crystal & space group & theory & enthalpy of formation [eV atom⁻¹] \\
\hline
Ga₅SnSb₃Te & #1 & r2SCAN+rVV10 & -0.19 \\
Ba₅Mg₄Ag₄ & #87 & r2SCAN & -0.17 \\
Sc₂ZrTe₄ & #12 & r2SCAN+rVV10 & -1.30 \\
NaGa₂Sn₂ & #139 & r2SCAN+rVV10 & -0.07 \\
W4Mo & I4/m & r2SCAN & 0.00 \\
CrThN2 & P4/mmm & r2SCAN & -1.37 \\
Ga₂Si₄O₁₁ & #2 & r2SCAN+rVV10 & -2.71 \\
LaCo₃Ga₂ & #191 & r2SCAN & -0.25 \\
AgSbSe & #31 & r2SCAN & -0.06 \\
Sc₅GeSe₅ & #12 & r2SCAN+rVV10 & -1.80 \\
BaZn2O3 & Cmc21 & r2SCAN & -2.02 \\
AgCd₂GaS₄ & #31 & HSE06 & -0.71 \\
Zr₂Se₂S & #70 & r2SCAN+rVV10 & -1.69 \\
CaPdAl₃ & #107 & r2SCAN & -0.58 \\
Lu₆Zn₂₃ & #225 & r2SCAN & -0.32 \\
La3Zn3Ge2SbO14 & P321 & r2SCAN & -2.44 \\
trirutile-type MgTa₂O₆ & - & HSE06 & -2.97 \\
Heusler Au₂HfIn & - & PBEsol & -0.43 \\
BiCu₃Se₄ & #121 & HSE06 & -0.23 \\
Cd₂SiS₄ & #82 & r2SCAN+rVV10 & -0.77 \\
V₃BO₆ & #62 & r2SCAN & -2.67 \\
La3ZnCl3 & I4132 & r2SCAN+rVV10 & -1.70 \\
Ce₅Hf₂O₁₂ & #12 & r2SCAN & -3.75 \\
Ag₈Sn₃ & #12 & r2SCAN & 0.05 \\
Sr2Mn2CuAs2O2 & I-4m2 & r2SCAN & -1.60 \\
TmRuZn & #74 & r2SCAN & -0.45 \\
Ra2Mn2Sb2O & P63/mmc & r2SCAN+rVV10 & -1.30 \\
AsIO₅ & #9 & HSE06 & -0.57 \\
Zr₂Mn₃Ni & #166 & r2SCAN & -0.25 \\
SrCa₂Zn₂ & #65 & r2SCAN & -0.20 \\
Y₂In & #194 & revTPSS & -0.45 \\
ScAlO₃ perovskite & - & r2SCAN & -3.58 \\